First-principles data

crystal; symmetry; system; theory; remark; As–Ge bond-stretching stiffness for each of the 2 Ge atoms closest to As [eV/Å²]; spring constant for stretching between arsenic and the 3rd closest germanium atom [eV/Å²]; As–Ge stretching force constant for the 4th nearest Ge atom [eV/Å²]; As–Ge stretching force constant for the 5th nearest Ge atom [eV/Å²]; As–Ge stretching force constant for the 6th nearest Ge atom [eV/Å²]
diamond-cubic germanium; Fd-3m; arsenic interstitial defect, charge -1; r²SCAN; rough, as an atom is too loosely held to be harmonic; 8.4; 8.0; 1.1; 1.2; 1.5